| Compound | System | Method | Remark | Result |
|---|---|---|---|---|
| AlN (aluminum nitride) | hydrogen–boron defect pair (Hᵢ–B(Al)), charge -1, atom: Al with 1 H at 1.83 Å, 4 N at 1.90 to 1.92 Å and 1 B at 2.47 Å, 1.8 Å from the defect | HSE06 ΔSCF on r²SCAN geometries | such values missed their lab check, which had only other elements | ΔEB(Al 2p) relative to the perfect crystal -0.42 eV |
| As in place of one Nb atom 3.3 Å below the Si-terminated NbSi2(10-12) surface | - | r²SCAN+rVV10 on rescaled rev-vdW-DF2 geometries | the same calculation in rev-vdW-DF2 missed its lab check on pure metals; metastable, as a structure with a displaced host atom lies lower | E_subst for As replacing Nb, with μ(As) = E(AsH₃, gas) − (3/2)E(H₂, gas) and μ(Nb) = E(solid Nb) per atom 3.68 eV |